First-principles data

- CsKPdI3Cl in Pm: HSE06 calculated energy band gap 2.01 eV